formula & space group & method & result \\
\hline
Zn$_{15}$Ni & No. 187 & r²SCAN & average partial charge on nickel by Bader partitioning -0.30 e; average partial charge on zinc by Bader partitioning 0.02 e \\
Hf3FeRh2GaAl2 & Imm2 & r²SCAN & average partial charge on hafnium by Bader partitioning 1.55 e; average partial charge on iron by Bader partitioning -1.70 e; average partial charge on rhodium by Bader partitioning -2.25 e; average partial charge on gallium by Bader partitioning -0.43 e; average partial charge on aluminum by Bader partitioning 0.99 e \\
AlGa$_{2}$Pd$_{4}$La & No. 166 & r²SCAN & average partial charge on lanthanum by Bader partitioning 1.58 e; average partial charge on palladium by Bader partitioning -1.06 e; average partial charge on gallium by Bader partitioning 0.37 e; average partial charge on aluminum by Bader partitioning 1.91 e \\
Au$_{8}$Ag$_{6}$Pt & No. 148 & r²SCAN & average partial charge on platinum by Bader partitioning -0.31 e; average partial charge on silver by Bader partitioning 0.21 e; average partial charge on gold by Bader partitioning -0.12 e \\
Al$_{4}$Ti$_{2}$Zr$_{3}$ & No. 12 & r²SCAN & average partial charge on zirconium by Bader partitioning 0.92 e; average partial charge on titanium by Bader partitioning 0.68 e; average partial charge on aluminum by Bader partitioning -1.03 e \\
ZrHfAs$_{2}$Te$_{2}$ & No. 44 & r²SCAN & average partial charge on hafnium by Bader partitioning 1.74 e; average partial charge on zirconium by Bader partitioning 1.68 e; average partial charge on arsenic by Bader partitioning -0.88 e; average partial charge on tellurium by Bader partitioning -0.83 e \\
Mn3CrP6Te2O24 & P1 & r2SCAN+U & average partial charge on manganese by Bader partitioning 1.71 e; average partial charge on chromium by Bader partitioning 2.02 e; average partial charge on phosphorus by Bader partitioning 3.88 e; average partial charge on tellurium by Bader partitioning 2.57 e; average partial charge on oxygen by Bader partitioning -1.48 e \\
SrCaAu10 & Pmmm & r²SCAN & average partial charge on strontium by Bader partitioning 1.51 e; average partial charge on calcium by Bader partitioning 1.53 e; average partial charge on gold by Bader partitioning -0.30 e \\
Ga$_{4}$RhMg$_{3}$ & No. 12 & r²SCAN & average partial charge on magnesium by Bader partitioning 1.52 e; average partial charge on rhodium by Bader partitioning -1.45 e; average partial charge on gallium by Bader partitioning -0.78 e \\
AlW$_{2}$V$_{6}$ & No. 12 & r²SCAN & average partial charge on vanadium by Bader partitioning 0.41 e; average partial charge on tungsten by Bader partitioning -1.44 e; average partial charge on aluminum by Bader partitioning 0.45 e \\
Zn$_{2}$Tl$_{2}$Si$_{8}$O$_{19}$ & No. 5 & r²SCAN & average partial charge on thallium by Bader partitioning 0.83 e; average partial charge on zinc by Bader partitioning 1.36 e; average partial charge on silicon by Bader partitioning 3.35 e; average partial charge on oxygen by Bader partitioning -1.64 e \\
W$_{3}$Bi$_{17}$O$_{33}$ & No. 1 & r2SCAN+U & average partial charge on bismuth by Bader partitioning 1.86 e; average partial charge on tungsten by Bader partitioning 3.01 e; average partial charge on oxygen by Bader partitioning -1.23 e \\